Calculated properties

According to vdW-DF-C09, a thin film exposing the (0001) face of Mo2 Ta5 (roughly 13 Å in thickness, a {111} face of the cubic parent, outermost tantalum substituted with niobium) has a work function Φ of 3.26 eV. According to SOGGA, a C dopant on a N site (site 2 of 4) in ordered Sc0.625Al0.375N (P2/m) (1 of 16 replaced) (remark: doubtful: it includes the strain energy of another functional's geometry) has a ΔE_sub of 4.28 eV. At the SevenNet-0+D3(BJ) (machine-learned potential) level, F2 O6 P2 Zr1 (P-3m1) shows a ΔEf of -2.75 eV/atom. At the HSEsol level, a neutral Sc interstitial in ScFeSi (P4/nmm) (24-atom cell) shows a DOS within ~0.4 eV of EF of 0.449 states/eV per atom. At the PBEsol+D3(BJ) level, the (100) surface of Cl4 H1 Na5 (I4/mmm) (7.8 Å thick layer) shows an EA of 1.89 eV. According to DFT-r2SCAN, ordered Cd0.6Zn0.4Te (Cm) has a harmonic mean of the directional hole effective masses of 0.239 m_e. At the DFT-HSE06 level, Al1 Ga2 Ni3 (P4/mmm) shows a computed E_gap of 0.00 eV. According to DFT-HSE06, Nb on a lattice site in iridium (Ir) (I4/mmm) (1 of 36 replaced) has a DOS within ~0.4 eV of EF of 0.682 states/eV per atom.